α-aluminium oxide, defect pair of a missing O atom and substitutional Y on the Al site, charge +2, atom: Al with 5 O at 1.76 to 1.93 Å, 2.2 Å from the defect / r2SCAN ΔSCF (remark: such values missed their lab check, which had only other elements) / ΔBE(Al 2p) vs. defect-free bulk: 0.85 eV / Al 2p BE shift due to initial-state effects, relative to the perfect lattice: 0.91 eV / final-state term of the Al 2p CLS (referenced to the defect-free bulk): -0.06 eV
FeSi-type RuSi (P213), interstitial Pd / HSE06 (remark: a lower state may be missing; a charge may not be stable; a further charge may be stable; this method missed its lab check) / minimum stable charge q$_{min}$: -1 e
monoclinic ZrO2 (P21/c), La on Zr's site next to Y on Zr's site, in its lowest form at each charge / HSE06 (remark: the pair may not be bound; its two charges lie on unlike sites or axes; not checked against measurements) / (0/-2) charge transition level above the VBM at -1.5% hydrostatic volume change: 1.130 eV / (0/-2) charge transition level above the VBM at +1.5% hydrostatic volume change: 1.097 eV / (0/-2) charge transition level above the VBM at +2% biaxial strain in the (001) plane: 1.053 eV / CTL (0/-2) referenced to the valence band edge at -1% strain, uniaxial loading along [100]: 1.163 eV / CTL (0/-2) referenced to the valence band edge at +1% strain, uniaxial loading along [100]: 1.053 eV
the aqueous half-reaction [PtCl2(OH)2(H2O)2] + 2 e⁻ ⇌ [PtCl2(OH)2]²⁻ + 2 H2O / DLPNO-CCSD(T)/CBS//B3LYP-D4 plus ωB97M-V/SMD solvation with no outer waters and a literature proton hydration energy (remark: the same calculation in ωB97M-V/SMD missed its lab check; the method's mean absolute error on like measurements is 0.29 V) / standard reduction potential on the SHE scale: 0.69 V
the reaction RhH(PF3)4* → Rh(PF3)4* + H* on Rh(111) precovered with 5.7 NH per nm², 1.57 nm² cell / harmonic transition-state theory on r2SCAN+rVV10//rev-vdW-DF2 (remark: the same calculation in rev-vdW-DF2 missed its lab check on clean surfaces' barriers; any barrier to entering the layer is left out; the slab's lower magnetic state isn't used; may be too fast, as any rise to the separated fragments isn't counted) / log10 of the reactive sticking probability at 300 °C, assuming no blocking by the layer: 0.0
bare hexagonal La2O3(0001), O atom (in C5H7O2; bonded to C, and to 2 La of the surface) of reacted acetylacetone (enol) (split into C5H7O2 (on La) and H (on O)), coverage 0.83 per nm² / r2SCAN ΔSCF on r2SCAN+rVV10 geometries (remark: its lab check passed, but had no case like this; other products may be lower; a little less sure, as it converged slowly) / O 1s core ionization energy (relative to the vacuum level of the surface with no adsorbate, calibrated using one experimental peak): 536.14 eV
non-crystalline In-Zn oxide of metal composition In:Zn = 2:1, In atom (bonded to 4 O at 2.06 to 2.15 Å), pristine structure from quench run 4 / HSE06 on r2SCAN geometries (remark: such values missed their lab check, which had only other elements; a learned potential made the glass) / quadrupole coupling constant C_Q of ¹¹⁵In: 204 MHz
bimolecular surface reaction of WF$_6$ and AlH$_3$ adsorbates to WF$_5$ and AlH$_3$F adsorbates on the (110) face of tungsten / harmonic transition-state theory on RPBE//rev-vdW-DF2 (remark: an adsorbed state has a lower form, perhaps behind a barrier; the path may rise further; only an estimate, as no saddle converged) / log₁₀(k$_1$/s⁻¹), forward step, per site with θ = 1 for each adsorbed reactant, T = 200 °C: 8.8 / log₁₀(k$_1$/s⁻¹), forward step, per site with θ = 1 for each adsorbed reactant, T = 300 °C: 9.3 / log₁₀(k$_1$/s⁻¹), forward step, per site with θ = 1 for each adsorbed reactant, T = 400 °C: 9.7